Simulation summary

Rb2TiBr6 [Fm-3m]; HSE; bulk modulus: 10 GPa
VIrAl2 [Fm-3m], Pt_Ir defect, 1-in-8 replacement; PBEsol+DMFT; largest local d moment surviving at long times in the paramagnet: 2.710 μB; max. instantaneous d moment: 3.034 μB
Pb4Sn3S7 [Imm2], Sn_S⁰ defect (site 3 of 7), relative to the pure elements, supercell of 28 atoms; AM05 (remark: doubtful: it includes the strain energy of another functional's geometry); defect formation energy: 2.31 eV
CoNiInSb [Pmma], In_Sb⁰ defect, supercell of 32 atoms; PBEsol+DMFT; largest local d moment surviving at long times in the paramagnet: 0.580 μB; max. instantaneous d moment: 1.481 μB
In6P3As2Sb [Pm], V_P⁰ defect (site 3 of 3), supercell of 24 atoms; GGA-PBEsol (remark: doubtful); M_tot per cell: 0.324 μB; maximum local spin moment: 0.033 μB
LaFe3Ge2 [P63/mmc], La_Fe⁰ defect (7-fold site), supercell of 36 atoms; r²SCAN (remark: doubtful); M_tot per cell: 39.39 μB
ZrPtSi2 [Cmcm], (001) surface, 5.9 Å film; r²SCAN+SOC; DOS near EF (about ±0.2 eV): 0.632 states/eV per atom
LaRhNiSnSb [P4/nmm]; DFT-LDA (remark: doubtful: it includes the strain energy of another functional's geometry); ΔHf: -0.78 eV atom⁻¹
Al2SiTe [I-42d]; r²SCAN; hole eff. mass (directional harmonic avg.): 0.271 m0
Hf3Nb2Mo3C4 [P3m1], Ta_Nb defect (next to 3 Hf, 3 Mo and 6 Nb), with 25% tantalum; HSE; DOS near EF (about ±0.4 eV): 0.530 states/eV per atom
La6Ag3Au [Amm2]; r²SCAN+D3(BJ)-ATM; average volume per atom: 28.6 Å³ per atom
YMo2Si2C [P4/mmm], Y_i⁰ defect, relative to the pure elements, supercell of 48 atoms; GGA-PBEsol; defect formation energy: 4.28 eV
Cd2SeTe [Pm], neutral Cd vacancy (site 4 of 6), 24-atom cell, from the pure elements; r²SCAN; defect formation energy: 3.27 eV
SnWMoS6, V_S⁰ defect (next to 1 Sn and 2 W) in a sheet, relative to the pure elements, supercell of 27 atoms; HSE (remark: doubtful: it includes the strain energy of another functional's geometry); defect formation energy: 2.19 eV
Ca2PtCuAl4 [Pm]; PET-OMat-S (machine-learned potential); average volume per atom: 19.7 Å³ per atom
In2AsSb [I-42d]; GGA-PBEsol; ΔHf: -0.13 eV atom⁻¹